Calculated properties

Within r2SCAN meta-GGA, Ni$_5$Lu (#191) is found to have a shear modulus of 84 GPa and a Young's modulus of 217 GPa.
When CaZrO3 (Pnma) is measured, the Young's modulus is 180 GPa (ceramic). lakargiite (calcium zirconium oxide) was studied in r2SCAN meta-GGA, where its shear modulus equals 94 GPa and its Young's modulus equals 236 GPa.